[HSE06] amorphous Si74Mg26 oxide (remark: a learned potential made the glass): calculated band gap (tail states included) = 5.47 eV
[HSE06] amorphous Ta38Si37Y25 oxynitride with 29% N (remark: a learned potential made the glass): calculated band gap (tail states included) = 3.78 eV
[HSE06] amorphous Si62Ta38 oxynitride with 40% N (remark: a learned potential made the glass): calculated band gap (tail states included) = 3.12 eV
[HSE06] amorphous Al₂O₃-SiO₂-Sc₂O₃ (molar ratio 34.8:51.9:13.3) (remark: a learned potential made the glass): calculated band gap (tail states included) = 5.34 eV
[HSE06] amorphous SiO₂-Al₂O₃-La₂O₃ (molar ratio 59.6:28.4:11.9) (remark: a learned potential made the glass): calculated band gap (tail states included) = 5.40 eV
[HSE06] amorphous Ta40Si35Y25 oxynitride with 40% N (remark: a learned potential made the glass): calculated band gap (tail states included) = 3.60 eV
[HSE06] amorphous Si₀.₉₃Mg₀.₀₇O₁.₅N₀.₂₉ (remark: a learned potential made the glass): calculated band gap (tail states included) = 4.91 eV
[HSE06] amorphous MgO-SiO₂ (molar ratio 65:35) (remark: a learned potential made the glass): calculated band gap (tail states included) = 5.25 eV